* Zn<sub>5</sub>S<sub>3</sub>Te<sub>2</sub> [C2], [010] axis strained uniaxially by +3%: Stillinger-Weber (force field) average volume per atom 23.5 Å³ per atom